At the r²SCAN+rVV10 level, Cl5 Pu2 (C2/c) shows a hole effective density of states (Nv) at 300 K of 1.3e+21 cm⁻³ and a separation of the two highest valence bands in the VBM spin channel of 0.00 eV.
According to r²SCAN, Co2 Sc1 Zn4 (I4/mmm) has a largest sphere-integrated spin magnetic moment of 1.73 μ_B.
According to r²SCAN+rVV10, Au3 Bi4 Sm3 (I4̄3d) has a number of electrons in occupied 5d states per Sm atom of 2.2, a band center ε_5d − E_VBM of occupied Sm states of -2.35 eV, a number of electrons in occupied 5d states per Au atom of 9.6, a band center ε_5d − E_VBM of occupied Au states of -4.99 eV, a number of electrons in occupied 6s states per Bi atom of 1.7 and a band center ε_6s − E_VBM of occupied Bi states of -10.87 eV.
At the r²SCAN level, Ho2 In8 Rh1 (P4/mmm) shows an unscreened Drude ħω_p of 4.94 eV, a lowest of the three principal unscreened plasma energies of 3.65 eV, a lowest bulk plasmon energy of 12.33 eV, a LSPR quality factor −ε′/ε″ (λ = 633 nm) of 0.21, a solar absorptance α_s (opaque) of 34 % and a luminous transmittance of a 10 nm thick film of 16 %.